According to RPBE, a (010) slab of Ti3SeS2 [Cm] (8.2 Å film) (remark: doubtful: it includes the strain energy of another functional's geometry) has a surface energy γ of 1.33 J m-2. According to PET-MAD-S 1.6 (machine-learned potential), a (110) slab of IrCuAl2 [P4/mmm] (8.4 Å film) has a surface energy γ of 1.68 J m-2. At the PET-OMat-S (machine-learned potential) level, the (010) surface of TiTaSi4 [Amm2] (3.5 Å film) shows a surface energy γ of 1.94 J m-2. At the PBEsol level, a (110) slab of zinc-blende AlAs (22.3 Å film) (remark: doubtful: it includes the strain energy of another functional's geometry) shows a surface energy γ of 0.81 J m-2. According to PBE, the (0001) surface of In [P63/mmc] (19.4 Å film) has a surface energy γ of 0.32 J m-2. Measurements on In (phase not stated) find a mean surface energy of 0.674 J/m² (high temperature, printed temperature unit doubtful). At the PET-MAD-S 1.6 (machine-learned potential) level, the (11-20) surface of MgTiB4 [P6/mmm] (7.5 Å film) shows a surface energy γ of 3.25 J m-2. According to r²SCAN, the (100) surface of HfZr2Ti3N6 [C2/m] (4.7 Å film) has a surface energy γ of 2.82 J m-2. According to PBE, a (010) slab of BiSbSeTe2 [Cm] (8.5 Å film) has a surface energy γ of 0.23 J m-2. According to LDA, a (010) slab of AuCdSn8 [C222] (11.8 Å film) (remark: doubtful: it includes the strain energy of another functional's geometry) has a surface energy γ of 0.58 J m-2. At the PBE level, a (100) slab of La2Sb [I4/mmm] (9.1 Å film) (remark: doubtful: it includes the strain energy of another functional's geometry) shows a surface energy γ of 0.86 J m-2. At the LAK level, a (11-20) slab of ordered Ga0.4Al0.6As [R3m] (8.1 Å film) (remark: doubtful: it includes the strain energy of another functional's geometry) shows a surface energy γ of 0.81 J m-2. According to EAM (force field), a (110) slab of CoNi4Al5 [P4/m] (9.1 Å film) has a surface energy γ of 2.49 J m-2. At the r²SCAN level, a (11-20) slab of TiAl [P-6m2] (7.1 Å film) (remark: doubtful: it includes the strain energy of another functional's geometry) shows a surface energy γ of 1.62 J m-2. According to SevenNet-0 (machine-learned potential), a (110) slab of FePt2Hg [P4/mmm] (8.1 Å film) has a surface energy γ of 0.60 J m-2. At the PBE+D4 level, a (110) slab of beta-cristobalite SiO2 [I-42d] (10.7 Å film) shows a surface energy γ of 2.08 J m-2. In the lab, SiO2 (amorphous) shows a mean surface energy of 0.27 J/m² (surface enthalpy). At the SevenNet-l3i5 (machine-learned potential) level, a (11-20) slab of anti-CdCl2-type Y2C (7.1 Å film) shows a surface energy γ of 1.00 J m-2. According to PET-MAD-S 1.6 (machine-learned potential), the (11-20) surface of silver subfluoride (Ag2F) [P-3m1] (7.4 Å film) has a surface energy γ of 0.76 J m-2. According to PET-MAD-S 1.6 (machine-learned potential), a (010) slab of orthorhombic PdGe (7.0 Å film) has a surface energy γ of 1.18 J m-2. According to RPBE, a (100) slab of BaZnPF [P4/nmm] (8.3 Å film) (remark: doubtful: it includes the strain energy of another functional's geometry) has a surface energy γ of 0.44 J m-2. At the PBEsol level, a (110) slab of RuIrNiCu [Pmm2] (6.5 Å film) (remark: doubtful: it includes the strain energy of another functional's geometry) shows a surface energy γ of 2.41 J m-2. At the PBEsol level, a (001) slab of KFeCl3 [Pnma] (21.3 Å film) shows a surface energy γ of 0.25 J m-2. At the PBE level, the (10-10) surface of RhCo [R-3m] (5.3 Å film) shows a surface energy γ of 2.21 J m-2. At the EAM (force field) level, a (11-20) slab of FeCoPt [P3m1] (6.6 Å film) shows a surface energy γ of 2.54 J m-2. At the PBE level, a (110) slab of CuSnP2 [I-42d] (5.9 Å film) shows a surface energy γ of 0.74 J m-2. At the PBEsol level, a (010) slab of Al5InP6 [Cm] (5.9 Å film) shows a surface energy γ of 1.03 J m-2. At the PBEsol level, a (010) slab of InSe [Pnnm] (16.6 Å film) shows a surface energy γ of 0.59 J m-2. At the PBE level, a (11-20) slab of ordered PbSe0.5Te0.5 [R-3m] (8.9 Å film) (remark: doubtful: it includes the strain energy of another functional's geometry) shows a surface energy γ of 0.23 J m-2. According to PET-MAD-S 1.6 (machine-learned potential), a (110) slab of rutile GeO2 (9.4 Å film) has a surface energy γ of 1.23 J m-2. At the r²SCAN level, the (001) surface of SrSi2 [P4132] (4.9 Å film) shows a surface energy γ of 0.90 J m-2. At the PBE level, a (110) slab of B2 CoFe [Pm-3m] (11.9 Å film) (remark: doubtful: it includes the strain energy of another functional's geometry) shows a surface energy γ of 2.26 J m-2. According to PBEsol, a (001) slab of B27 TiSi (5.0 Å film) has a surface energy γ of 2.64 J m-2. According to LDA, the (11-20) surface of Mg3SSe2 [P3m1] (8.3 Å film) (remark: doubtful: it includes the strain energy of another functional's geometry) has a surface energy γ of 0.59 J m-2.